Simulation summary

## trimolybdenum silicide (space group Pm-3n), isolated 0.78 nm thick (110) slab, 9 atomic planes, both outermost planes Si, [001] transport at 300 K
r²SCAN results
remark: not checked against measurements
ballistic-limit G/W (chemical potential shift Δμ = -0.2 eV): 4.00 G₀/nm
ballistic-limit G/W (chemical potential shift Δμ = -0.1 eV): 5.10 G₀/nm
ballistic-limit G/W (chemical potential shift Δμ = +0.1 eV): 5.21 G₀/nm
ballistic-limit G/W (chemical potential shift Δμ = +0.2 eV): 5.98 G₀/nm

## dimolybdenum nitride (space group I4₁/amd), isolated 0.75 nm thick (101) slab, 12-atomic-layer slab, Mo-terminated on both sides, unrelaxed spacing of 0.94 Å to the subsurface Mo/N layer, T = 300 K, transport along [1-1-1]
r²SCAN results
remark: not checked against measurements
conductance per unit width in the ballistic limit: 5.32 G₀/nm
area-normalized ballistic conductance: 0.550 ×10¹⁵ S/m²
ballistic conductance per area normalized to the bulk value: 0.618
bulk-normalized conductivity (CRTA, same τ as bulk): 0.354

## VSi2 (space group P6222), free-standing 0.21 nm thick (0001) film, 1 atomic layer, 300 K, current along [11-20]
PBEsol on rescaled r²SCAN geometries results
remark: not checked against measurements
conductance per unit width in the ballistic limit: 3.35 G₀/nm
area-normalized ballistic conductance: 1.23 ×10¹⁵ S/m²
ballistic conductance per area normalized to the bulk value: 2.86
bulk-normalized conductivity (CRTA, same τ as bulk): 8.59
G↑/(G↑ + G↓) in the ballistic limit (↑ = majority spin): 47 %

## Au (space group Fm-3m), free-standing 3.06 nm thick (110) film, 21 atomic layers, 300 K, current along [001]
PBEsol + non-self-consistent spin-orbit coupling on rescaled r²SCAN geometries results
remark: not checked against measurements
conductance per unit width in the ballistic limit: 27.5 G₀/nm
area-normalized ballistic conductance: 0.704 ×10¹⁵ S/m²
ballistic conductance per area normalized to the bulk value: 0.797
bulk-normalized conductivity (CRTA, same τ as bulk): 0.670